Co3 Hf1 In3 Zn3 Zr2 [Imm2] (+1% biaxial strain in the (001) plane) was studied in HSEsol (remark: doubtful: the gap is so narrow that the bands may be crossed or inverted), where its calculated band gap equals 0.13 eV.
Within PBEsol, Ba2MgBi2 [Cmc21] is found to have a m$_{e}$* of 0.09 mₑ.
MgZnSe2 [Cm] was studied in r²SCAN+D3(BJ)-ATM, where its average electronic part of the relative permittivity equals 5.198 and its polarization-averaged long-wavelength refractive index equals 2.280.
Within r2SCAN, Ag2 Cd1 S2 Te2 Ti1 [Fmm2] (remark: without LO-TO splitting) is found to have a highest-frequency Γ mode without LO–TO splitting of 392 cm⁻¹.
Within PBEsol, In3GaS2Se4 [P1] is found to have an incompressibility of 26 GPa.
Within r²SCAN+D3(BJ), xenon difluoride [I4/mmm] is found to have a calculated band gap of 3.20 eV.
Within LDA+U, F6 Fe1 Sc1 [R-3] (on the lattice of FeAuF6) is found to have a largest on-site spin moment of 4.244 μB.
Cs1 O2 Sc1 [P6$_{3}$/mmc] was studied in PBEsol, where its incompressibility equals 103 GPa.
Within optB86b-vdW, Mn3FeNi2 [P4/mmm] is found to have a magnetic moment per atom of 1.94 Bohr magnetons per atom.
calcium metaniobate [C2/m] was studied in r2SCAN, where its average electronic part of the relative permittivity equals 3.962 and its polarization-averaged long-wavelength refractive index equals 1.990. Measurements on CaNb2O6 (fersmite, Pbcn) find a refractive index of 2.08 (at 589 nm, middle principal value, natural mineral, about 6 wt% rare-earth oxides and 2 wt% TiO2).
Al1 Ga2 N4 Y1 [Pmm2] was studied in HISS, where its volume equals 12.3 Å³/atom.
Within PET-OMat-S (machine-learned potential), Ag2 Cu1 Se4 Sn1 [I-4] (remark: without LO-TO splitting) is found to have a highest-frequency Γ mode without LO–TO splitting of 205 cm⁻¹.